First-principles data

With PBEsol, we obtain for Hf$_2$CrCN$_2$ (I4/mmm, No. 139) (remark: not the ground state) a density of states within about 0.2 eV of the Fermi energy of 0.336 states/eV per atom, a spin polarization P close to the Fermi level of 20.70 %, a maximum local spin moment of 2.162 μB, a Drude ħω_p (rms average over x, y and z) of 5.446 eV, a free-carrier plasma energy in the ab plane of 6.270 eV and a free-carrier plasma energy in the c direction of 3.214 eV.
With r²SCAN, we obtain for PtAgCuAl (Pmmm) (+0.5% uniaxial strain along [010]) a density of states within about 0.2 eV of the Fermi energy of 0.341 states/eV per atom, a Fermi velocity averaged over the Fermi surface of 7.783 10⁵ m/s, an E(ε) − E(0) of 0.056 meV per atom and a σ$_{uniaxial}$ (tensile > 0) of 0.304 GPa.